DFT results

- YAlO3 (Pnma), -0.8% biaxial strain in the (001) plane: LDA computed direct gap Eg,dir 5.468 eV
- Ba2Rh2Si3Ge3 (C2), -0.75% uniaxial strain along [001]: HSE06 computed bandgap 0.00 eV
- BaSr3Mg2SbAs3 (Cm): PBEsol (remark: doubtful) static k value 16.4
- CdZn2S3 (P3m1), +0.8% biaxial strain in the (11-20) plane: PBEsol electron effective mass 0.15 m0
- Ga2AlNP2 (P3m1, No. 156): PBEsol GH 48.41 GPa, isotropic Young's modulus in the Voigt–Reuss–Hill (VRH) scheme 124.8 GPa, elastic stiffness constant C11 157.9 GPa, elastic stiffness constant C12 68.38 GPa, elastic stiffness constant C13 55.44 GPa, elastic stiffness constant C33 216.3 GPa
- AgScIrPt (F-43m): PET-MAD-S 1.6 (machine-learned potential) lowest zone-center optical phonon frequency (negative if imaginary) 103.8 cm^-1
- rock-salt indium phosphide, -0.5% biaxial strain in the (110) plane: r2SCAN mass per unit volume 5.872 g cm⁻³, average nearest-neighbor distance 2.734 Å, min. P–1NN distance 2.734 Å, maximum first-shell bond length around phosphorus 2.746 Å, strain perpendicular to the (110) plane 0.377 %; vs lab value: unstrained InP (cubic -43m, F-43m): density 4787 kg/m³
- Li2SrCaAs2 (P-3m1, No. 164): PET-MAD-S 1.6 (machine-learned potential) enthalpy of formation -1.22 eV per atom